Relaxed structures from a DFT study of interstitial H in amorphous In-Si-Zn oxide (In:Si:Zn = 3:1:2)

They can include metastable forms and reference structures, such as a clean host or a free molecule. Learned potentials proposed many of the starting structures, and made any amorphous part.

A periodic cell (HIn30O85Si10Zn20, charge +1), relaxed in r2SCAN:
146
Lattice="12.1843 0 0 0 12.1843 0 0 0 12.1843" pbc="T T T"
Zn 6.817 9.911 0.038
Zn 9.871 10.847 0.289
In 6.558 3.704 0.429
Zn 3.505 2.322 0.746
O 10.568 7.019 0.664
In 3.629 8.199 0.747
O 5.82 11.458 0.653
In 3.653 11.449 0.813
O 0.698 2.551 0.96
O 1.512 10.977 1.131
O 1.55 8.31 1.191
O 8.347 9.891 1.203
O 5.47 2.164 1.425
O 7.32 7.276 1.401
O 10.697 0.029 1.498
In 0.56 0.575 1.507
O 8.407 1.275 1.58
H 6.69 7.989 1.557
Zn 9.237 8.142 1.623
O 1.486 5.585 1.838
O 3.704 3.982 1.857
O 2.817 0.915 2.032
O 4.004 6.674 2.035
Zn 6.532 0.68 2.14
O 10.278 4.561 2.053
In 0.002 7.455 2.245
In 0.215 4.005 2.305
Si 3.023 5.367 2.293
O 3.842 9.773 2.254
O 7.006 4.301 2.422
Si 9.67 0.775 2.525
O 10.72 9.002 2.545
Zn 7.228 6.104 2.963
Zn 7.976 10.529 2.95
In 1.798 10.229 3.122
O 10.281 2.092 3.246
Zn 8.446 3.158 3.288
In 5.22 3.205 3.377
Si 10.167 5.434 3.463
O 9.062 6.623 3.531
O 6.395 11.477 3.55
O 11.701 5.921 3.647
O 0.618 12.024 3.655
O 9.137 11.965 3.701
O 6.967 2.025 3.826
O 3.086 5.365 3.917
O 0.719 8.708 3.984
In 2.38 1.074 4.13
O 0.772 3.001 4.062
Zn 4.085 7.025 4.097
In 4.832 10.257 4.093
O 5.979 6.624 4.337
O 8.425 9.414 4.495
In 10.616 9.603 4.472
O 9.681 4.337 4.563
O 3.109 11.235 4.566
O 3.637 2.59 4.701
O 3.551 8.512 5.13
In 7.614 0.633 5.225
In 10.998 2.806 5.178
In 2.016 4.23 5.322
O 5.507 4.193 5.303
Si 6.076 5.662 5.649
O 5.989 9.324 5.554
Zn 8.946 6.865 5.693
In 1.494 8.016 5.743
Zn 0.077 12.015 5.677
O 10.66 7.961 5.779
Si 7.57 9.606 5.864
O 7.631 5.512 6.083
O 10.883 10.8 6.092
O 1.84 0.708 6.208
O 5.734 0.871 6.208
O 8.943 2.074 6.158
O 2.269 6.157 6.173
O 7.604 11.094 6.532
O 11.509 1.406 6.602
O 0.14 3.98 6.577
Zn 2.717 11.207 6.627
In 4.762 2.645 6.717
Zn 8.155 3.745 6.78
O 8.095 8.392 6.812
O 5.185 6.343 6.864
O 1.44 9.777 6.896
In 4.653 8.478 6.996
O 2.865 3.542 7.253
Si 10.932 7.566 7.329
O 10.136 6.169 7.41
In 1.115 2.209 7.557
O 0.346 7.385 7.55
O 4.122 10.535 7.822
O 6.443 3.6 7.854
Zn 10.439 10.571 7.945
In 5.747 11.834 7.864
In 2.804 5.688 8.046
In 10.071 1.685 8.122
O 9.374 3.704 8.39
In 11.361 4.763 8.383
Zn 5.971 5.397 8.452
O 10.478 8.584 8.549
O 3.201 7.908 8.632
O 4.889 1.489 8.72
In 1.292 8.834 8.745
O 5.947 8.812 8.656
O 8.239 0.941 8.89
In 7.985 8.455 8.886
O 11.3 12.114 8.903
O 8.767 10.494 8.983
O 1.711 0.839 9.105
O 11.888 2.808 9.117
Zn 6.689 2.319 9.24
O 1.149 5.332 9.286
O 4.27 5.151 9.381
O 7.313 6.361 9.355
Zn 8.649 4.977 9.641
Si 8.139 11.739 9.775
Si 0.498 12.117 9.792
Zn 3.366 1.603 9.914
In 4.442 9.25 9.92
O 1.016 10.546 9.91
O 6.497 11.488 9.911
O 10.349 5.868 10.136
O 0.662 7.567 10.624
Si 1.128 5.964 10.8
In 10.488 7.885 10.806
Si 3.889 4.852 10.94
O 8.355 8.315 10.95
O 3.323 3.343 11.108
O 6.961 2.198 11.156
In 12.164 2.716 11.185
O 8.786 11.981 11.24
O 0.27 0.569 11.277
O 2.718 5.984 11.332
Zn 5.804 0.632 11.417
In 6.896 6.772 11.44
O 3.169 9.705 11.474
O 3.85 0.738 11.553
O 10.162 2.994 11.627
O 11.075 9.685 11.598
O 0.215 4.929 11.667
O 8.042 4.987 11.707
O 5.513 8.411 11.731
Zn 8.84 1.67 11.849
O 5.263 5.191 11.763
In 0.919 9.603 11.857
In 10.157 5.035 12.15

A periodic cell (HIn30O85Si10Zn20, charge +1), relaxed in HSE06:
146
Lattice="12.1843 0 0 0 12.1843 0 0 0 12.1843" pbc="T T T"
Zn 6.798 9.9 0.087
Zn 9.865 10.847 0.286
In 6.546 3.709 0.424
O 5.797 11.45 0.646
O 10.562 7.016 0.667
Zn 3.527 2.325 0.753
In 3.605 8.211 0.793
In 3.643 11.457 0.815
O 0.66 2.533 0.955
O 1.511 10.975 1.13
O 1.528 8.302 1.178
O 8.345 9.883 1.219
O 5.476 2.171 1.433
O 7.317 7.262 1.397
O 10.697 0.023 1.515
In 0.556 0.57 1.51
H 6.663 7.947 1.548
O 8.411 1.262 1.579
Zn 9.24 8.136 1.64
O 1.501 5.565 1.827
O 3.73 3.989 1.879
O 2.81 0.915 2.026
O 10.319 4.561 2.046
O 3.995 6.677 2.045
Zn 6.534 0.683 2.15
In 12.179 7.473 2.249
In 0.234 4.003 2.288
Si 3.028 5.364 2.302
O 3.826 9.785 2.262
O 7.014 4.285 2.414
Si 9.665 0.772 2.532
O 10.722 8.995 2.575
Zn 7.24 6.087 2.958
Zn 7.98 10.529 2.971
In 1.792 10.251 3.129
O 10.266 2.088 3.256
Zn 8.451 3.151 3.29
In 5.235 3.199 3.384
Si 10.188 5.439 3.447
O 9.073 6.612 3.512
O 6.379 11.462 3.537
O 11.709 5.948 3.633
O 0.637 12.046 3.64
O 9.122 11.976 3.708
O 6.969 2.019 3.83
O 3.062 5.372 3.924
O 0.749 8.716 3.985
In 2.397 1.078 4.123
O 0.766 3.033 4.059
Zn 4.093 7.007 4.119
In 4.828 10.256 4.099
O 5.986 6.604 4.329
O 9.707 4.347 4.549
O 8.433 9.409 4.509
In 10.61 9.574 4.495
O 3.113 11.243 4.546
O 3.65 2.585 4.692
O 3.562 8.508 5.139
In 7.621 0.649 5.238
In 11.008 2.826 5.169
In 2.009 4.237 5.325
O 5.505 4.198 5.311
O 5.994 9.306 5.533
Zn 0.057 12.04 5.646
Si 6.083 5.663 5.651
Zn 8.951 6.859 5.713
In 1.514 8.025 5.744
O 10.649 7.949 5.798
Si 7.564 9.607 5.865
O 7.636 5.506 6.076
O 10.902 10.788 6.079
O 1.827 0.716 6.186
O 5.767 0.911 6.235
O 8.943 2.083 6.158
O 2.263 6.159 6.185
O 7.581 11.098 6.513
O 11.5 1.424 6.585
O 0.146 3.973 6.583
Zn 2.705 11.211 6.603
In 4.765 2.66 6.721
Zn 8.145 3.739 6.799
O 8.085 8.406 6.829
O 5.203 6.366 6.854
O 1.453 9.767 6.9
In 4.66 8.504 6.998
O 2.859 3.536 7.236
Si 10.942 7.569 7.346
O 10.158 6.171 7.437
In 1.11 2.2 7.545
O 0.356 7.407 7.545
O 4.144 10.539 7.73
O 6.435 3.611 7.869
Zn 10.447 10.57 7.939
In 5.723 11.847 7.859
In 2.78 5.678 8.048
In 10.082 1.703 8.109
O 9.388 3.713 8.39
In 11.365 4.751 8.383
Zn 5.955 5.411 8.451
O 3.199 7.915 8.64
O 10.491 8.59 8.556
O 4.876 1.495 8.714
In 1.298 8.842 8.743
O 5.927 8.821 8.683
O 8.278 0.964 8.897
In 7.967 8.476 8.894
O 11.312 12.116 8.883
O 8.762 10.504 8.968
O 1.709 0.835 9.09
O 11.892 2.802 9.113
Zn 6.68 2.304 9.238
O 1.133 5.336 9.276
O 4.248 5.156 9.371
O 7.299 6.37 9.361
Zn 8.662 5.009 9.628
Si 8.149 11.755 9.758
Si 0.499 12.117 9.779
Zn 3.36 1.595 9.919
O 1.013 10.544 9.912
O 6.509 11.532 9.873
In 4.437 9.131 9.974
O 10.356 5.872 10.152
O 0.66 7.56 10.62
Si 1.118 5.958 10.795
In 10.489 7.88 10.815
Si 3.883 4.85 10.932
O 8.363 8.299 10.934
O 3.337 3.341 11.111
O 6.948 2.202 11.163
In 12.131 2.703 11.184
O 8.784 11.975 11.228
O 0.266 0.572 11.257
O 2.707 5.971 11.316
Zn 5.801 0.617 11.406
In 6.916 6.764 11.444
O 3.169 9.675 11.485
O 3.848 0.732 11.557
O 10.147 3.001 11.623
O 11.079 9.668 11.617
O 0.213 4.915 11.653
O 8.04 4.987 11.717
O 5.264 5.186 11.741
Zn 8.824 1.668 11.845
O 5.512 8.383 11.764
In 0.917 9.603 11.856
In 10.154 5.035 12.151

A periodic cell (HIn30O85Si10Zn20, charge +1), relaxed in r2SCAN:
146
Lattice="12.1843 0 0 0 12.1843 0 0 0 12.1843" pbc="T T T"
Zn 9.885 10.867 0.241
In 6.585 3.688 0.444
Zn 6.724 9.603 0.448
O 10.594 7.007 0.656
O 5.811 11.36 0.736
Zn 3.531 2.3 0.78
In 3.637 8.149 0.763
In 3.649 11.417 0.808
O 0.687 2.546 0.982
O 1.514 10.965 1.134
O 1.559 8.3 1.217
O 8.423 10.011 1.211
O 7.341 7.5 1.331
O 5.487 2.154 1.447
O 10.693 0.053 1.491
In 0.56 0.564 1.505
O 8.402 1.29 1.576
Zn 9.187 8.143 1.631
O 3.684 3.952 1.902
O 1.465 5.549 1.856
O 2.816 0.896 2.029
O 10.227 4.553 2.051
O 3.982 6.637 2.066
Zn 6.536 0.673 2.171
In 12.175 7.422 2.22
In 0.172 3.978 2.335
Si 2.997 5.339 2.325
O 3.843 9.739 2.267
O 6.976 4.387 2.422
Si 9.674 0.806 2.521
O 10.724 8.964 2.525
Zn 7.136 6.3 2.786
Zn 8.027 10.57 2.957
In 1.8 10.198 3.112
O 10.295 2.124 3.236
Zn 8.427 3.235 3.27
In 5.23 3.252 3.378
Si 10.13 5.439 3.452
O 9.03 6.615 3.549
O 11.677 5.897 3.632
O 6.439 11.502 3.625
O 0.621 12.007 3.644
O 9.145 12.019 3.724
O 6.974 2.078 3.838
O 3.064 5.354 3.949
O 0.712 8.693 3.993
In 2.386 1.071 4.12
O 0.778 2.981 4.085
Zn 4.092 7.016 4.106
In 4.846 10.262 4.069
O 5.991 6.64 4.344
O 8.45 9.337 4.417
In 10.671 9.553 4.454
O 9.672 4.347 4.574
O 3.111 11.221 4.553
O 3.692 2.538 4.716
O 3.555 8.507 5.147
In 7.633 0.687 5.218
In 10.976 2.811 5.193
In 1.988 4.233 5.342
O 5.491 4.218 5.317
O 6.009 9.378 5.559
Zn 0.033 12.047 5.612
Si 6.091 5.678 5.652
Zn 8.999 6.773 5.667
O 10.695 7.94 5.783
In 1.479 7.99 5.752
Si 7.609 9.474 5.775
O 7.63 5.496 6.116
O 10.885 10.788 6.062
O 1.821 0.702 6.188
O 8.96 2.087 6.165
O 2.257 6.152 6.204
O 5.832 0.834 6.329
O 7.822 10.996 6.441
O 11.504 1.403 6.612
O 0.121 3.981 6.588
Zn 2.632 11.167 6.57
In 4.776 2.655 6.697
Zn 8.154 3.74 6.806
O 8.1 8.322 6.786
O 5.204 6.362 6.88
O 1.385 9.737 6.909
In 4.657 8.495 6.994
O 2.858 3.538 7.236
Si 10.931 7.572 7.344
O 10.118 6.185 7.432
H 8.238 10.949 7.373
In 1.121 2.196 7.555
O 0.334 7.362 7.603
O 4.008 10.514 7.802
O 6.441 3.597 7.867
Zn 10.617 10.552 7.96
In 5.473 11.918 8.022
In 2.831 5.662 8.059
In 10.102 1.721 8.156
O 9.389 3.73 8.398
In 11.375 4.782 8.397
Zn 5.973 5.394 8.475
O 10.46 8.622 8.534
O 3.238 7.874 8.647
O 5.967 8.938 8.617
O 4.794 1.599 8.736
O 8.24 1.008 8.847
In 1.336 8.806 8.769
O 8.699 10.607 8.753
In 7.976 8.418 8.874
O 11.337 12.109 8.915
O 1.734 0.843 9.112
O 11.901 2.807 9.123
Zn 6.665 2.342 9.275
O 1.176 5.317 9.299
O 4.275 5.101 9.405
O 7.278 6.378 9.405
Zn 8.647 5.008 9.639
Si 8.13 11.801 9.713
Si 0.537 12.108 9.805
O 1.052 10.54 9.907
O 6.494 11.577 9.88
Zn 3.326 1.652 9.995
In 4.471 9.145 9.968
O 10.37 5.869 10.131
O 0.69 7.558 10.633
Si 1.151 5.953 10.811
In 10.512 7.881 10.825
O 8.421 8.322 10.89
Si 3.901 4.835 10.974
O 8.866 11.995 11.13
O 6.962 2.158 11.177
In 0.004 2.717 11.197
O 3.289 3.342 11.163
O 0.312 0.568 11.285
O 2.738 5.984 11.351
Zn 5.866 0.55 11.511
O 3.166 9.676 11.487
O 3.906 0.715 11.565
O 10.186 2.982 11.628
In 6.976 6.782 11.556
O 11.108 9.705 11.562
O 0.231 4.921 11.668
O 8.066 4.943 11.686
O 5.455 8.331 11.701
Zn 8.86 1.66 11.838
O 5.273 5.151 11.793
In 0.94 9.585 11.863
In 10.168 5.027 12.146

A periodic cell (HIn30O85Si10Zn20, charge +1), relaxed in HSE06:
146
Lattice="12.1843 0 0 0 12.1843 0 0 0 12.1843" pbc="T T T"
Zn 9.879 10.867 0.242
In 6.571 3.692 0.436
Zn 6.718 9.591 0.479
O 10.594 7.004 0.655
O 5.794 11.344 0.73
Zn 3.55 2.299 0.785
In 3.62 8.158 0.808
In 3.645 11.417 0.806
O 0.654 2.527 0.977
O 1.517 10.961 1.131
O 1.544 8.295 1.213
O 8.424 10.007 1.227
O 7.345 7.495 1.328
O 5.496 2.157 1.449
O 10.697 0.051 1.509
In 0.562 0.557 1.507
O 8.407 1.275 1.57
Zn 9.193 8.14 1.638
O 3.705 3.954 1.926
O 1.476 5.526 1.851
O 2.811 0.892 2.021
O 10.278 4.558 2.046
O 3.965 6.636 2.086
Zn 6.542 0.675 2.179
In 12.17 7.433 2.219
In 0.191 3.972 2.32
Si 2.997 5.33 2.34
O 3.833 9.748 2.276
O 6.984 4.374 2.408
Si 9.669 0.807 2.525
O 10.731 8.954 2.548
Zn 7.146 6.287 2.782
Zn 8.039 10.569 2.98
In 1.798 10.219 3.114
O 10.277 2.125 3.243
Zn 8.434 3.237 3.273
In 5.248 3.243 3.381
Si 10.157 5.446 3.44
O 9.041 6.603 3.533
O 11.689 5.929 3.628
O 6.429 11.49 3.619
O 0.643 12.031 3.629
O 9.133 12.035 3.731
O 6.982 2.075 3.837
O 3.038 5.348 3.963
O 0.732 8.713 4.004
In 2.41 1.072 4.113
O 0.767 3.015 4.088
Zn 4.093 6.992 4.132
In 4.845 10.262 4.076
O 5.996 6.626 4.338
O 8.463 9.325 4.428
In 10.679 9.52 4.471
O 3.116 11.224 4.533
O 9.697 4.36 4.561
O 3.737 2.5 4.704
In 7.64 0.703 5.223
In 10.974 2.824 5.187
O 3.57 8.502 5.159
O 5.492 4.223 5.317
In 1.941 4.265 5.354
O 6.018 9.37 5.547
Zn 0.023 12.065 5.587
Si 6.098 5.679 5.652
Zn 9.006 6.762 5.674
O 10.676 7.926 5.799
In 1.502 8.018 5.759
Si 7.613 9.472 5.775
O 10.911 10.773 6.044
O 7.634 5.492 6.112
O 1.811 0.714 6.167
O 8.964 2.1 6.162
O 2.243 6.17 6.216
O 5.875 0.868 6.361
O 7.829 10.996 6.423
Zn 2.632 11.179 6.548
O 11.497 1.416 6.598
O 0.111 3.976 6.597
In 4.775 2.665 6.685
Zn 8.141 3.735 6.83
O 8.089 8.331 6.803
O 5.219 6.381 6.87
O 1.404 9.743 6.92
In 4.669 8.517 6.999
O 2.843 3.539 7.203
Si 10.934 7.576 7.358
H 8.224 10.952 7.357
In 1.115 2.189 7.543
O 10.14 6.184 7.454
O 0.34 7.397 7.597
O 4.048 10.529 7.708
O 6.427 3.606 7.877
Zn 10.608 10.553 7.944
In 5.459 11.935 8.02
In 10.112 1.737 8.145
In 2.807 5.657 8.059
O 9.394 3.735 8.407
In 11.368 4.77 8.407
Zn 5.956 5.406 8.473
O 10.461 8.626 8.538
O 3.23 7.884 8.648
O 4.774 1.602 8.722
O 5.941 8.926 8.655
O 8.687 10.616 8.739
In 1.337 8.818 8.768
O 8.273 1.027 8.851
In 7.955 8.428 8.881
O 11.341 12.108 8.899
O 1.727 0.841 9.098
O 11.902 2.801 9.119
Zn 6.652 2.325 9.268
O 1.156 5.324 9.286
O 4.25 5.106 9.394
O 7.264 6.382 9.415
Zn 8.652 5.031 9.643
Si 8.14 11.817 9.698
O 6.505 11.618 9.85
Si 0.532 12.109 9.793
O 1.047 10.539 9.912
Zn 3.32 1.64 10
In 4.462 9.035 10.016
O 10.373 5.874 10.146
O 0.688 7.552 10.629
Si 1.139 5.947 10.802
In 10.51 7.88 10.831
O 8.424 8.31 10.876
Si 3.891 4.828 10.965
O 8.865 11.991 11.12
O 6.951 2.163 11.179
In 12.157 2.705 11.197
O 3.296 3.335 11.162
O 0.305 0.572 11.267
O 2.724 5.968 11.334
Zn 5.865 0.536 11.507
O 3.166 9.646 11.498
O 3.906 0.704 11.567
O 10.172 2.992 11.623
In 6.99 6.78 11.564
O 11.113 9.686 11.585
O 0.227 4.907 11.652
O 8.065 4.948 11.7
O 5.442 8.293 11.741
Zn 8.846 1.66 11.832
O 5.268 5.139 11.771
In 0.941 9.581 11.864
In 10.168 5.03 12.147

A periodic cell (HIn30O85Si10Zn20, charge -1), relaxed in r2SCAN:
146
Lattice="12.1843 0 0 0 12.1843 0 0 0 12.1843" pbc="T T T"
Zn 9.863 10.868 0.243
In 6.396 3.716 0.365
Zn 6.737 9.621 0.612
O 10.554 6.93 0.71
In 3.62 8.196 0.688
Zn 3.313 2.472 0.825
O 5.925 11.499 0.796
O 0.797 2.521 0.954
O 1.727 11.007 1.028
In 3.856 11.594 1.214
O 7.372 7.513 1.329
O 8.446 10.05 1.315
O 10.686 0.085 1.427
In 0.572 0.495 1.433
O 5.35 2.116 1.364
O 1.54 8.412 1.446
O 8.497 1.543 1.636
Zn 9.208 8.163 1.659
O 3.64 4.031 1.881
O 1.424 5.558 1.932
O 2.811 1.028 2.012
O 9.511 4.542 2.044
O 3.936 6.701 2.027
Zn 6.564 0.765 2.207
In 12.152 7.318 2.238
O 3.981 9.727 2.235
O 6.668 4.456 2.332
Si 2.979 5.412 2.348
In 0.167 3.857 2.357
Si 9.809 0.964 2.486
O 10.766 8.869 2.578
Zn 7.1 6.326 2.766
Zn 8.215 3.272 2.921
In 1.837 10.053 3.022
O 10.713 2.187 3.079
Zn 8.123 10.691 3.059
In 5.15 3.284 3.39
Si 9.867 5.335 3.433
O 11.479 5.591 3.358
O 0.597 11.957 3.548
O 6.448 11.537 3.648
O 9.215 0.074 3.711
O 8.969 6.646 3.704
O 6.928 2.104 3.752
O 3.152 5.377 3.961
Zn 4.147 7.093 4.043
In 2.299 1.114 4.094
O 0.875 2.961 4.112
O 0.737 8.667 4.115
O 5.966 6.511 4.303
O 3.067 11.28 4.298
In 4.885 10.336 4.402
O 8.657 9.532 4.503
In 10.812 9.451 4.524
O 9.541 4.254 4.593
O 3.653 2.557 4.712
O 3.575 8.513 5.113
In 7.643 0.711 5.192
In 10.944 2.833 5.18
In 2.049 4.211 5.331
O 5.569 4.137 5.356
O 6.222 9.037 5.357
Zn 0.023 12.038 5.537
Si 6.113 5.63 5.652
Zn 9.049 6.819 5.792
Si 7.696 9.566 5.811
O 10.883 7.877 5.875
In 1.569 8.086 5.917
O 1.798 0.709 6.143
O 10.994 10.731 6.106
O 8.961 2.09 6.173
O 7.643 5.532 6.172
O 2.05 6.102 6.169
O 5.932 1.021 6.318
O 7.58 11.065 6.449
Zn 2.682 11.222 6.437
O 11.487 1.374 6.543
O 0.072 3.94 6.591
O 4.472 10.634 6.685
In 4.772 2.659 6.76
Zn 8.107 3.731 6.793
O 5.189 6.309 6.835
O 8.282 8.417 6.805
In 4.785 8.458 6.956
O 1.591 9.817 7.089
O 2.829 3.509 7.253
In 1.076 2.18 7.525
O 10.22 6.205 7.497
Si 11.062 7.59 7.466
O 0.46 7.509 7.816
In 5.823 11.729 7.788
O 6.422 3.636 7.94
In 2.695 5.708 8.039
Zn 10.561 10.544 7.969
In 10.088 1.705 8.096
O 9.333 3.729 8.399
In 11.308 4.714 8.43
O 3.314 7.743 8.358
Zn 5.868 5.43 8.502
O 6.027 9.137 8.52
O 10.461 8.596 8.619
O 4.863 1.429 8.697
O 8.303 1.015 8.901
In 8.006 8.529 8.88
O 11.328 12.141 8.898
In 1.687 8.873 8.983
O 8.839 10.569 8.95
O 1.718 0.874 9.121
O 11.837 2.749 9.118
Zn 6.668 2.257 9.222
O 1.078 5.227 9.337
O 4.145 5.003 9.353
O 7.189 6.463 9.375
Zn 8.545 5.061 9.578
Si 8.224 11.8 9.757
Si 0.505 12.135 9.806
Zn 3.381 1.671 9.863
O 6.588 11.598 9.863
O 1.001 10.592 9.983
In 4.664 9.667 10.078
O 10.278 5.799 10.178
O 0.525 7.409 10.788
In 10.518 7.836 10.835
H 3.696 11.735 10.818
Si 3.82 4.788 10.928
Si 1.024 5.85 10.859
O 8.443 8.299 10.91
O 2.803 8.926 11.092
O 6.897 2.165 11.164
In 12.115 2.709 11.201
O 3.365 3.215 11.158
O 8.858 12.059 11.222
O 0.262 0.599 11.288
O 3.837 0.357 11.377
Zn 5.92 0.492 11.433
O 2.604 5.806 11.376
In 6.937 6.86 11.527
O 7.919 4.943 11.621
O 10.155 2.982 11.718
O 0.128 4.815 11.741
O 5.163 5.212 11.729
O 11.093 9.639 11.701
Zn 8.778 1.726 11.827
O 5.496 8.512 11.754
In 0.926 9.536 11.914
In 9.998 5.011 12.181

A periodic cell (HIn30O85Si10Zn20, charge -1), relaxed in HSE06:
146
Lattice="12.1843 0 0 0 12.1843 0 0 0 12.1843" pbc="T T T"
Zn 9.854 10.854 0.253
In 6.387 3.727 0.356
Zn 6.713 9.62 0.638
O 10.533 6.913 0.711
In 3.603 8.2 0.683
Zn 3.367 2.481 0.835
O 5.899 11.506 0.8
O 0.725 2.503 0.967
O 1.708 11.006 1.026
In 3.833 11.588 1.198
O 7.363 7.506 1.323
O 8.433 10.04 1.332
O 10.686 0.073 1.448
In 0.566 0.492 1.441
O 5.364 2.136 1.377
O 1.521 8.421 1.459
O 8.502 1.527 1.642
Zn 9.2 8.155 1.671
O 3.641 4.035 1.922
O 1.425 5.549 1.898
O 2.812 1.028 1.992
O 9.521 4.527 2.05
O 3.917 6.707 2.016
Zn 6.56 0.764 2.215
In 12.135 7.309 2.191
O 3.957 9.731 2.205
O 6.677 4.442 2.322
Si 2.967 5.42 2.349
In 0.194 3.862 2.364
Si 9.809 0.953 2.501
O 10.768 8.833 2.607
Zn 7.115 6.309 2.761
Zn 8.226 3.256 2.9
In 1.84 10.06 3.02
O 10.695 2.174 3.107
Zn 8.131 10.682 3.083
O 11.491 5.595 3.321
In 5.172 3.283 3.395
Si 9.885 5.329 3.426
O 0.627 11.978 3.538
O 6.444 11.531 3.648
O 9.203 0.07 3.721
O 8.978 6.63 3.693
O 6.937 2.105 3.758
O 3.092 5.42 3.963
Zn 4.157 7.093 4.036
In 2.319 1.121 4.081
O 0.884 2.981 4.116
O 0.756 8.713 4.151
O 5.971 6.505 4.295
O 3.09 11.288 4.275
In 4.896 10.352 4.426
In 10.828 9.415 4.543
O 8.674 9.527 4.523
O 9.592 4.274 4.61
O 3.669 2.556 4.695
O 3.602 8.515 5.121
In 7.65 0.722 5.197
In 10.955 2.837 5.183
In 2.05 4.222 5.34
O 5.556 4.151 5.357
O 6.231 9.045 5.355
Zn 0.022 12.044 5.516
Si 6.121 5.636 5.648
Zn 9.063 6.811 5.805
Si 7.701 9.569 5.819
O 10.874 7.859 5.893
In 1.606 8.1 5.924
O 1.801 0.719 6.121
O 11.026 10.712 6.097
O 8.967 2.092 6.174
O 7.651 5.523 6.154
O 2.026 6.105 6.191
O 5.956 1.048 6.333
O 7.575 11.071 6.442
Zn 2.704 11.245 6.424
O 11.487 1.375 6.536
O 0.078 3.922 6.602
O 4.497 10.651 6.677
In 4.775 2.671 6.758
Zn 8.104 3.728 6.804
O 5.215 6.328 6.829
O 8.277 8.42 6.815
In 4.803 8.466 6.959
O 1.639 9.833 7.08
O 2.829 3.5 7.233
In 1.074 2.173 7.511
O 10.26 6.204 7.525
Si 11.079 7.596 7.485
O 0.478 7.571 7.824
In 5.824 11.751 7.781
O 6.415 3.642 7.947
Zn 10.567 10.542 7.961
In 10.099 1.717 8.087
In 2.664 5.727 8.055
O 3.31 7.747 8.327
O 9.34 3.733 8.397
In 11.308 4.695 8.437
Zn 5.85 5.438 8.502
O 6.024 9.116 8.531
O 10.46 8.597 8.625
O 4.856 1.433 8.684
O 8.337 1.033 8.914
In 7.999 8.537 8.88
O 8.837 10.575 8.937
O 11.329 12.143 8.89
In 1.732 8.925 8.966
O 1.712 0.87 9.104
O 11.838 2.74 9.118
Zn 6.665 2.248 9.219
O 4.117 5.004 9.343
O 1.052 5.242 9.33
O 7.178 6.459 9.384
Zn 8.552 5.079 9.577
Si 8.237 11.809 9.743
O 6.601 11.629 9.825
Si 0.502 12.141 9.796
Zn 3.374 1.658 9.856
O 0.99 10.597 9.983
In 4.665 9.677 10.085
O 10.274 5.792 10.197
O 0.495 7.378 10.835
In 10.517 7.823 10.84
H 3.699 11.732 10.814
Si 3.803 4.775 10.917
Si 1 5.832 10.865
O 8.45 8.287 10.89
O 2.771 8.896 11.094
O 6.879 2.164 11.17
In 12.07 2.692 11.208
O 3.368 3.203 11.156
O 8.848 12.041 11.22
O 0.261 0.607 11.274
O 3.833 0.348 11.37
Zn 5.915 0.474 11.42
O 2.582 5.777 11.363
In 6.943 6.873 11.523
O 7.903 4.957 11.635
O 10.117 2.985 11.694
O 0.114 4.779 11.728
O 5.146 5.193 11.713
O 11.092 9.615 11.725
Zn 8.758 1.709 11.83
O 5.485 8.503 11.761
In 0.92 9.529 11.911
In 9.979 5.001 12.183
